[r²SCAN+rVV10] bare (110) face of tungsten, reaction Ta(NMe2)5 → Ta(NMe2)4* + NMe2* (Ta(NMe2)5 = pentakis(dimethylamido)tantalum) at a full inhibitor layer of aniline (bound by aniline → C6H6N* + ½ H2; 2.0 per nm²), 1.48 nm² surface unit cell: reacting Ta–N bond distance at the saddle point = 3.02 Å, reacting N–W bond distance at the saddle point = 2.35 Å